Simulation summary

compound, functional, remark, result
single Ir adatom at an A-type step on Ir(111) with Ti in every other edge site, transition-state theory on RPBE with r2SCAN+rVV10's prefactor, "the same calculation in r2SCAN+rVV10 missed its lab check on barriers; the added element's arrangement is assumed; the prefactor is assumed, and may be tenfold off; only a scale, as the barrier is under 3 kT", Γex per path for step descent at 400 °C 1.4e+11 s⁻¹
Ru monomer at a triangular-microfacet B step of Ru(0001) with every third edge atom replaced by Cu, transition-state theory on PBEsol, "the same calculation in r2SCAN+rVV10 missed its lab check on barriers; functionals disagree on its spin; the added element's arrangement is assumed; the prefactor is assumed, and may be tenfold off", Γex per path for step descent at 25 °C 1.5e+07 s⁻¹; Γex per path for step descent at 100 °C 1.8e+08 s⁻¹; Γex per path for step descent at 250 °C 3e+09 s⁻¹; Γex per path for step descent at 400 °C 1.4e+10 s⁻¹